Calculated properties

[ωB97M-V/SMD//B3LYP-D4 with no outer waters] [ScF(OH)(H₂O)₄]⁺ dissolved in water, octahedrally coordinated, singlet spin state: intrinsic atomic orbital (IAO) charge of the Sc atom = 1.43 e, IAO charge on the F ligand = -0.61 e, net charge of the coordinated OH group in the intrinsic atomic orbital basis = -0.51 e, average IAO charge per water ligand = 0.17 e, IAO partial charge of the most positively charged hydrogen atom = 0.442 e
[ωB97M-V/SMD//B3LYP-D4 with no outer waters] [Sc(C₃H₂O₄)(H₂O)₄]⁺ dissolved in water, octahedral, singlet, ligand bound by 2 carboxyl O; ligand, in any protonation state: malonate: intrinsic atomic orbital (IAO) charge of the Sc atom = 1.47 e, intrinsic atomic orbital charge on the malonate ligand = -1.28 e, average IAO charge per water ligand = 0.20 e, IAO partial charge of the most positively charged hydrogen atom = 0.449 e
[ωB97M-V/SMD//B3LYP-D4 with no outer waters] aqueous [Sc(H2PO4)(H2O)5]²⁺, octahedral, singlet, ligand bound by 1 phosphoryl O, protonated at phosphoryl O ×2; ligand, in any protonation state: phosphate: intrinsic atomic orbital (IAO) charge of the Sc atom = 1.51 e, H₂PO₄ ligand charge (IAO) = -0.53 e, average IAO charge per water ligand = 0.20 e, IAO partial charge of the most positively charged hydrogen atom = 0.451 e